{"formula": "Te4 Ti1 Zr1", "sg": "C2/m, no. 12", "case": "two-dimensional (2D) nanosheet, layer count 1", "xc": "rev-vdW-DF2", "remark": "doubtful: two programs disagree under rev-vdW-DF2", "cleavage energy [J/m2]": 0.4}